At the r2SCAN level, a single H2O inserted as an intact molecule or an OH pair into a low-density (5.53 g/cm³) a-InGaZnO<sub>4</sub> model (at a site beside a void where it rests at charge 0 as two hydroxyls, with O bonded to In at 2.14 Å, In at 2.21 Å, In at 2.26 Å, and O bonded to In at 2.14 Å, In at 2.20 Å) (remark: a learned potential made the glass; not checked against measurements, and a related check on crystals missed; one site in one model; includes a lasting rearrangement of the glass) shows an E(2 OH) − E(intact molecule) of -0.58 eV.
According to r2SCAN, an O atom (bonded to 4 In; 3.70 Å from the defect) at interstitial H (charge +1; as a hydroxyl; nearest metals Zn at 2.4 Å, Zn at 2.6 Å, In at 2.6 Å, In at 2.8 Å and In at 3.0 Å) in amorphous In-Zn oxide (In:Zn = 1:1) (remark: such values missed their lab check; a learned potential made the glass) has a ¹⁷O quadrupolar coupling constant C_Q of 1.97 MHz and an asymmetry parameter η of the electric field gradient tensor of 0.86.
According to ωB97M-V//r2SCAN+rVV10, Al(OEt)3 adsorbed on hydroxylated α-Al2O3(0001), with 15.3 bridging OH per nm² (coverage 0.73 per nm², intact) (remark: not checked against measurements; counts from the monomer, though the vapour can be largely dimers) has a ΔE<sub>ads</sub> (negative means binding) of -2.92 eV.
At the transition-state theory on optB88-vdW//r2SCAN+rVV10 (no better than guessing on published processes) level, the initial uptake of TaCl5 after the inhibitor aniline (100 Pa; a full layer wherever it stays) on pair of bare Ru(0001) and, as its reference, amorphous SiO<sub>2</sub> with 4.1 OH/nm² (precursor at 10 Pa) (remark: r2SCAN+rVV10 missed its lab check on sticking probabilities; first steps on ideal surfaces, not a film's selectivity; one patch of a glass that a learned potential made; the slab has a lower form; this approach missed its lab check on selectivity; uptake on Ru(0001) may be too high) shows a log10 of the Ru(0001)/SiO<sub>2</sub> uptake rate ratio at 250 °C of 0.0 and a log10 of the Ru(0001)/SiO<sub>2</sub> uptake rate ratio at 400 °C of 0.1.